Simulation summary

1. monoclinic HfO2 [P21/c], Ca on Hf's site next to Zr on Hf's site, charge -2, atom: Ca with 7 O at 2.20 to 2.40 Å, part of the defect: PBEsol ΔSCF on r2SCAN geometries (remark: such values missed their lab check, which had only other elements) core-level Ca 2p binding-energy shift (relative to Ca on Hf's site at charge -2) 0.03 eV